[r2SCAN] Ti4Ni2Pt3 (Cmmm, #65): volume = 14.4 Å³/atom
[r2SCAN] SrPt2Si2 (P4/nmm, #129): volume = 18.3 Å³/atom
[HSE06, as a correction to r2SCAN+rVV10] Cs4Ni2Te5S (Pm), (001) surface: ionisation energy by HSE06 = 3.39 eV, electron affinity by HSE06 at the most stable face = 1.91 eV
[r2SCAN] Ti3B16O6N16 (P-3, #147), (0001) face: ionization potential = 6.09 eV
[r2SCAN] Cu3Ag (P4/nmm, #129): bulk modulus = 140 GPa
[r2SCAN] Cr2Mo3O12 (Pbcn, #60): formation energy = -2.16 eV/atom
[r2SCAN] AgInZrF8 (P-1), (01-2) surface: surface energy = 0.49 J/m2
[r2SCAN] Y12Co35AlB24 (Cmmm, #65): volume = 10.8 Å³/atom